DFT results

With r²SCAN, we obtain for SnInRh2Sr (space group P4/nmm, no. 129) an occupation n_5s per Sn atom of 1.4, a band center ε_5s − EF of occupied Sn states of -7.98 eV, an occupation n_5p per Sn atom of 2.8 and a band center ε_5p − EF of occupied Sn states of -3.08 eV.

With r²SCAN, we obtain for LiN3·H2O (space group P6_3/mcm, no. 193) an occupation n_2p per O atom of 5.1, a DOS-weighted average of E − E_VBM over occupied O 2p states of -4.88 eV, an occupation n_2p per N atom of 3.3, a DOS-weighted average of E − E_VBM over occupied N 2p states of -4.53 eV, an occupation n_1s per H atom of 0.4 and a DOS-weighted average of E − E_VBM over occupied H 1s states of -8.08 eV.